Calculated properties

Formula  Symmetry  Case  Method  Result  experiment
perovskite CaSnO<sub>3</sub>  -  S-for-O substitution (next to 2 Ca and 2 Sn), substituted fraction x = 1/24  hybrid DFT (HSE06)  computed widest gap near the Fermi level 3.351 eV; computed gap between filled and empty levels 3.351 eV  undoped CaSnO3 (orthorhombic perovskite, Pnma): band gap = 4.4 eV
YHfP<sub>2</sub>  R-3m  -  hybrid DFT (HSE06)  density of states within about 0.2 eV of the Fermi level 0.297 states/eV per atom; mean Fermi velocity 8.032 10⁵ m/s  -